First-principles data

Within ωB97M-V/SMD//B3LYP-D4, the aqueous cleavage of the Si-Cl bond of Si(SiH3)3-Cl (a cluster model of silicon after a halogen's etch) by HO2⁻ (keeping its O-O bond) (associative attack at 1 molar etchant, with 3 more water molecules included explicitly) (remark: this method missed its lab check) is found to have a Gibbs energy of the intermediate relative to the separated reactants (adduct, 25 °C) of -61.6 kJ/mol.

Within LC-ωPBE-D3(BJ)/SMD//B3LYP-D4, the aqueous cleavage of the Si-F bond of Si(OH)3-F by H3PO4 (3 further explicit waters, etchant at 1 mol/L, associative path) (remark: this method missed its lab check) is found to have a Gibbs energy of the intermediate relative to the separated reactants (adduct, 25 °C) of 19.1 kJ/mol.